Calculated properties

Task: estimate the GGA-PBEsol result for hexagonal aluminum antimonide (P6₃/mmc, no. 194) (+1% (0001) biaxial strain).
Answer: strain perpendicular to the (0001) plane -1.079 %

Q: What does HSE give for trigonal strontium calcium fluoride SrCa₂F₆ (P3̄1m, no. 162) (+1.6% (0001) biaxial strain)?
A: The strain perpendicular to the (0001) plane is -2.810 %.

Q: What does HSE give for rhombohedral Zn₂CsBO₃Cl₂ (R32, no. 155) (-1.5% (0001) biaxial strain)?
A: The strain perpendicular to the (0001) plane is 1.889 %.

Task: estimate the r2SCAN+D3(BJ) result for 1T-vanadium diselenide (P3̄m1, no. 164) (+0.8% (0001) biaxial strain).
Answer: strain perpendicular to the (0001) plane -0.928 %

Task: estimate the r²SCAN result for rhombohedral barium lutetium oxide Ba₃Lu₄O₉ (R32, no. 155) (+1% (0001) biaxial strain).
Answer: strain perpendicular to the (0001) plane -0.495 %

Q: What does HSE06+D3 give for Ga2TeSe (R3m) (-1.5% biaxial strain in the (0001) plane)?
A: The strain perpendicular to the (0001) plane is 1.601 %.

Task: estimate the r²SCAN result for rhombohedral calcium lanthanum tantalum oxide Ca₂LaTaO₆ (R3̄, no. 148) (-1.6% (0001) biaxial strain).
Answer: strain perpendicular to the (0001) plane 1.303 %

Q: What does r²SCAN give for rhombohedral AlGa₄N₂As₃ (R3m, no. 160) (-0.5% (0001) biaxial strain)?
A: The strain perpendicular to the (0001) plane is 0.236 %.

Q: What does r²SCAN give for rhombohedral indium gallium aluminum nitride InGaAl₃N₅ (R3m, no. 160) (+3% (0001) biaxial strain)?
A: The strain perpendicular to the (0001) plane is -1.205 %.

Task: estimate the HSE result for trigonal rubidium lithium tin chloride RbLiSnCl₆ (P312, no. 149) (-0.8% (0001) biaxial strain).
Answer: strain perpendicular to the (0001) plane 0.792 %

Q: What does HSE give for rhombohedral Cd₃MgSSe₃ (R3m, no. 160) (+2% (0001) biaxial strain)?
A: The strain perpendicular to the (0001) plane is -1.615 %.

Task: estimate the r²SCAN result for rhombohedral ordered Mg₀.₅Cd₀.₅O (R3̄m, no. 166) (+2% (0001) biaxial strain).
Answer: strain perpendicular to the (0001) plane -1.345 %

Task: estimate the r²SCAN result for alpha-NaFeO2-type SrHfN2 (R-3m) (+2% biaxial strain in the (0001) plane).
Answer: strain perpendicular to the (0001) plane -0.808 %

Q: What does r2SCAN+D3(BJ) give for hexagonal titanium ditelluride (P6₃mc, no. 186) (+4.5% (0001) biaxial strain)?
A: The strain perpendicular to the (0001) plane is -3.138 %.

Task: estimate the HSE result for LuInSe2 (R3m) (+1% biaxial strain in the (0001) plane).
Answer: strain perpendicular to the (0001) plane -0.575 %

Q: What does r2SCAN+rVV10 give for 1T-manganese diselenide (P3̄m1, no. 164) (+1.5% (0001) biaxial strain)?
A: The strain perpendicular to the (0001) plane is -1.951 %.

Q: What does r²SCAN give for NiCoO2 (R-3m) (+3.6% biaxial strain in the (0001) plane)?
A: The strain perpendicular to the (0001) plane is -1.701 %.

Task: estimate the r2SCAN+D3(BJ) result for HfTi2S6 (P-31m) (-1% biaxial strain in the (0001) plane).
Answer: strain perpendicular to the (0001) plane 0.411 %

Q: What does r2SCAN+D3(BJ) give for trigonal Pt₄S₂Se₅Te (P3m1, no. 156) (+0.5% (0001) biaxial strain)?
A: The strain perpendicular to the (0001) plane is -0.967 %.

Q: What does HSE06+D3 give for trigonal beryllium sulfide (P3̄m1, no. 164) (-1% (0001) biaxial strain)?
A: The strain perpendicular to the (0001) plane is 0.206 %.

Task: estimate the r2SCAN+D3(BJ) result for PdO2 (P63mc) (+1% biaxial strain in the (0001) plane).
Answer: strain perpendicular to the (0001) plane -1.327 %

Task: estimate the r²SCAN result for rhombohedral gold bismuth sulfide AuBiS₂ (R3̄m, no. 166) (+1.5% (0001) biaxial strain).
Answer: strain perpendicular to the (0001) plane -1.030 %

Q: What does r2SCAN+D3(BJ) give for W3MoS3Se5 (P3m1) (+2% biaxial strain in the (0001) plane)?
A: The strain perpendicular to the (0001) plane is -0.773 %.

Task: estimate the r²SCAN result for NiAs-type magnesium selenide (+3% (0001) biaxial strain).
Answer: strain perpendicular to the (0001) plane -1.036 %